orthorhombic Mo2WTa [Imm2] by DFT (r2SCAN) → n(Ta 5d) per atom summed over filled states 3.9, E_F-referenced center of mass of the occupied Ta 5d partial DOS -2.53 eV, n(W 5d) per atom summed over filled states 4.9, E_F-referenced center of mass of the occupied W 5d partial DOS -2.67 eV, n(Mo 4d) per atom summed over filled states 5.2, E_F-referenced center of mass of the occupied Mo 4d partial DOS -2.60 eV
rhombohedral Cs6OBr4 [R-3c] by r²SCAN+rVV10 → formation enthalpy -1.8 eV/atom
LaZnAs2 [P4/nmm] by DFT (r2SCAN) → Zn NQCC (absolute value) 3.58 MHz, max. NQR freq. (Zn) 1.07 MHz
orthorhombic Tl3FrBr4 [Cmmm] by r²SCAN+rVV10 shifted to the HSE06 gap → refractive index in the long-wavelength limit 2.02, electronic dielectric constant 4.10, refractive index at 589 nm 2.11, static electronic birefringence 0.005, birefringence (λ = 589 nm) 0.006, Abbe coefficient 16
orthorhombic Au2RbP [Cmcm] by r²SCAN+rVV10 → average Bader volume of Rb 27.4 Å^3, average Bader volume of Au 32.3 Å^3, average Bader volume of P 20.9 Å^3
monoclinic MoPuF6 [C2/m] by r²SCAN+U → shortest Mo–F distance 2.03 Å, shortest Pu–F distance 2.38 Å
CaLa2Rh [R-3m] by DFT (r2SCAN) → volume-normalized absorption cross section of a small nanosphere in water (400–700 nm) 24 μm²/μm³, volume-normalized absorption cross section of a small nanosphere in water (700–1350 nm) 8.0 μm²/μm³
hexagonal Zn3IrCa2 [P6_3/mmc] by DFT (r2SCAN) → elastic constant C11 102 GPa, elastic constant C12 50.2 GPa, elastic constant C13 60.5 GPa, elastic constant C33 150 GPa, elastic constant C44 41.2 GPa